According to optPBE-vdW, v$_{\mathrm{K}}^{0}$ (next to 6 Bi and 8 K) in rhombohedral K$_{5}$AuBi$_{2}$ (space group R$\bar{3}$m) (32-atom cell, from the pure elements) (remark: doubtful: it includes the strain energy of another functional's geometry) has a ΔE$_{f}$ of 0.91 eV.
According to r²SCAN+SOC, Se$_{\mathrm{i}}^{0}$ in triclinic La$_{6}$SnP$_{2}$Se$_{3}$ (space group P$\bar{1}$) (36-atom cell, from the pure elements) (remark: doubtful: it includes the strain energy of another functional's geometry) has a ΔE$_{f}$ of -0.02 eV.
At the PBEsol level, La$_{\mathrm{i}}^{0}$ in tetragonal La$_{2}$Zn$_{2}$In (space group P4/mbm) (30-atom cell, from the pure elements) shows a ΔE$_{f}$ of 1.76 eV.
At the PBEsol level, a neutral C interstitial in V2MoFe (space group P4/mmm) (32-atom cell, from the pure elements) shows a ΔE$_{f}$ of -0.65 eV.
At the r2SCAN level, Ir$_{\mathrm{Zn}}^{0}$ in tetragonal Hf$_{4}$Ir$_{3}$Zn (space group I4/mmm) (32-atom cell, from the pure elements) shows a ΔE$_{f}$ of -1.08 eV.
At the PBEsol level, In$_{\mathrm{Al}}^{0}$ in orthorhombic ordered In$_{0.75}$Al$_{0.25}$As (space group Amm2) (32-atom cell, from the pure elements) shows a ΔE$_{f}$ of 0.37 eV.
According to PET-OMAD-S (machine-learned potential), a neutral Si-on-Ru antisite in CaRuIrSi2 (space group I-4m2) (25-atom cell, from the pure elements) has a ΔE$_{f}$ of 1.49 eV.
At the r²SCAN+rVV10 level, v$_{\mathrm{W}}^{0}$ (next to 3 S and 3 Te) in trigonal ordered WS$_{0.5}$Se$_{0.5}$Te (space group P3m1) (24-atom cell, from the pure elements) shows a ΔE$_{f}$ of 3.16 eV.
According to LDA, B$_{\mathrm{i}}^{0}$ in monoclinic Zr$_{6}$C$_{5}$ (space group C2/m) (33-atom cell, C-rich) (remark: doubtful: it includes the strain energy of another functional's geometry) has a ΔE$_{f}$ of -0.28 eV.
According to PBEsol, v$_{\mathrm{Ga}}^{0}$ (site 2 of 2) in monoclinic InGa$_{2}$B$_{2}$Sb$_{5}$ (space group Cm) (30-atom cell, from the pure elements) has a ΔE$_{f}$ of 0.90 eV.
According to BLYP, v$_{\mathrm{Ag}}^{0}$ (site 4 of 5) in tetragonal MgAg$_{12}$Sn$_{3}$ (space group P4/mmm) (32-atom cell, from the pure elements) (remark: doubtful: it includes the strain energy of another functional's geometry) has a ΔE$_{f}$ of 0.00 eV.
At the AM05 level, S$_{\mathrm{Se}}^{0}$ (6-fold site) in triclinic Cu$_{2}$HfSSe$_{2}$ (space group P$\bar{1}$) (24-atom cell, from the pure elements) (remark: doubtful: it includes the strain energy of another functional's geometry) shows a ΔE$_{f}$ of 0.05 eV.
According to r2SCAN, Al$_{\mathrm{i}}^{0}$ in tetragonal ordered In$_{0.5}$Al$_{0.5}$S (space group I4/mcm) (32-atom cell, from the pure elements) has a ΔE$_{f}$ of 2.66 eV.
At the OFR2 level, Va$_{\mathrm{N}}^{0}$ (next to 5 Mo and 1 V) in orthorhombic Ti$_{2}$VMo$_{5}$N$_{4}$ (space group Pmm2) (24-atom cell, from the pure elements) (remark: doubtful: it includes the strain energy of another functional's geometry) shows a ΔE$_{f}$ of 1.61 eV.
According to PET-OMat-S+D3(BJ) (machine-learned potential), v$_{\mathrm{P}}^{0}$ (site 3 of 6) in monoclinic ordered NbAs$_{0.25}$P$_{0.75}$ (space group Pm) (32-atom cell, from the pure elements) has a ΔE$_{f}$ of 4.52 eV.
According to SevenNet-l3i5 (machine-learned potential), v$_{\mathrm{Co}}^{0}$ in trigonal ScCoP (space group P31m) (27-atom cell, from the pure elements) has a ΔE$_{f}$ of 1.12 eV.